Computed values

HSEsol gives an ultrathin sheet of GeCr2SiTe6 (space group R3) (N = 2 layers) a conduction band minimum below the vacuum level of 4.33 eV.

PBEsol predicts that the (11-20) surface of TaWN2 (space group P3m1) (9.1 Å film) has a DOS within ~0.2 eV of EF of 0.429 states/eV per atom.

PET-OMat-S (machine-learned potential) gives GeSc2Se2Te2 (space group Imm2) a formation enthalpy of -0.97 eV atom⁻¹.

r2SCAN predicts that F substituting for O (site 8 of 10) in Ta3NbO10 (space group Pm) (10% F) (remark: doubtful: the moment doesn't fit the electron count, so bands are partly filled on this k-mesh) has a calculated largest gap near EF of 2.450 eV and a calculated gap between the highest occupied and lowest unoccupied levels of 0.000 eV.

PBEsol predicts that the V_{Rb}⁰ defect in PdRbCsCl6 (space group F-43m) (36-atom simulation cell) has a highest spin magnetic moment among all atomic sites of 0.022 μ_B.

PBE predicts that orthorhombic perovskite ZnNaF3 has a calculated energy gap of 3.83 eV.

PBE gives the (100) surface of LuNi2B2C (space group I4/mmm) (5.2 Å film) an average distance from each atom to its closest neighbor of 1.829 Å, a distance between the top and bottom atomic planes of the slab of 3.648 Å and a shortest interatomic contact of 1.449 Å.

PBEsol predicts that GaAl3As4 (space group P-43m) has a V/N of 22.9 Å³/atom.

TPSS predicts that an ultrathin sheet of MoWS4 (space group Pmma) (1L) has a valence band maximum below the vacuum level of 5.86 eV.

vdW-DF-C09 predicts that Zn substituting for B in calcite-type ScBO3 (space group R-3c) (1 in 8) has a total magnetic moment per cell of 0.999 μ_B and a highest spin magnetic moment among all atomic sites of 0.165 μ_B.

WC gives Lu8Te (space group P-62m) a calculated energy gap of 0.00 eV.

r²SCAN+D3(BJ)-ATM predicts that the Si_{Ga} defect in a sheet of GaTeCl (1 out of 12) has a total magnetic moment per cell of 1 μ_B and a highest spin magnetic moment among all atomic sites of 0.133 μ_B.

HSE06@PBE gives GeSi3O8 (space group P3) a calculated energy gap of 6.49 eV.

r²SCAN+rVV10 gives GaInSb2(11-20) (space group P3m1) (film thickness 8.9 Å) a valence band maximum below the vacuum level of 4.97 eV.

PET-OMat-S (machine-learned potential) predicts that a neutral Ge vacancy (site 2 of 3) in Si2CGe (space group Cm) (24-atom cell, from the pure elements) has an E_f of 0.48 eV.

PBE predicts that Pt3IrGeSi3 (space group Pm) has a DOS within ~0.4 eV of EF of 0.245 states/eV per atom.